Simulation summary

We ran DFT-r2SCAN on CaMgAg₄Ga₂ [R3̄m, No. 166] and found that its V_zz at the Ca nucleus is -0.47 ×10²¹ V/m², its electric field gradient asymmetry η at the calcium nucleus is 0.00, its absolute value of the nuclear quadrupole coupling constant of calcium is 0.460 MHz, its highest Ca NQR frequency is 0.098 MHz, its V_zz at the Mg nucleus is 0.04 ×10²¹ V/m² and its V_zz at the Ga nucleus is 4.11 ×10²¹ V/m². When SrCu₄Sb₂ [P4₂/mnm, No. 136] is calculated with DFT-r2SCAN, the V_zz at the Sr nucleus is -2.97 ×10²¹ V/m², the electric field gradient asymmetry η at the strontium nucleus is 0.42, the absolute value of the nuclear quadrupole coupling constant of strontium is 21.9 MHz, the highest Sr NQR frequency is 3.59 MHz, the V_zz at the Cu nucleus is -0.67 ×10²¹ V/m² and the electric field gradient asymmetry η at the copper nucleus is 0.48. When BaPt₂S₃ [P4₁2₁2, No. 92] is calculated with DFT-r2SCAN, the V_zz at the Ba nucleus is 4.86 ×10²¹ V/m², the electric field gradient asymmetry η at the barium nucleus is 0.37, the absolute value of the nuclear quadrupole coupling constant of barium is 27.7 MHz and the highest Ba NQR frequency is 14.2 MHz. We ran DFT-r2SCAN on Na₄UO₂(CO₃)₃ [Cc, No. 9] and found that its V_zz at the U nucleus is 93.1 ×10²¹ V/m² and its electric field gradient asymmetry η at the uranium nucleus is 0.01. When Na2ZnGe2Se6 [I4/mcm] is calculated with r2SCAN+rVV10, the V_zz at the Na nucleus is 1.02 ×10²¹ V/m², the electric field gradient asymmetry η at the sodium nucleus is 0.00, the absolute value of the nuclear quadrupole coupling constant of sodium is 2.56 MHz, the highest Na NQR frequency is 1.28 MHz, the V_zz at the Zn nucleus is -1.17 ×10²¹ V/m² and the electric field gradient asymmetry η at the zinc nucleus is 0.00. When Ca₄Al [Ibam, No. 72] is calculated with DFT-r2SCAN, the V_zz at the Al nucleus is 1.88 ×10²¹ V/m², the electric field gradient asymmetry η at the aluminum nucleus is 0.79, the absolute value of the nuclear quadrupole coupling constant of aluminum is 6.67 MHz and the highest Al NQR frequency is 1.83 MHz. When Hf₂Rh₂Al [Immm, No. 71] is calculated with DFT-r2SCAN, the V_zz at the Hf nucleus is -6.67 ×10²¹ V/m², the electric field gradient asymmetry η at the hafnium nucleus is 0.12, the absolute value of the nuclear quadrupole coupling constant of hafnium is 543 MHz, the highest Hf NQR frequency is 116 MHz, the V_zz at the Rh nucleus is 10.9 ×10²¹ V/m² and the electric field gradient asymmetry η at the rhodium nucleus is 0.65. We ran r2SCAN+U on Rb₂Cu₃FeF₁₂ [P1, No. 1] and found that its V_zz at the Fe nucleus is 3.69 ×10²¹ V/m² and its electric field gradient asymmetry η at the iron nucleus is 0.74.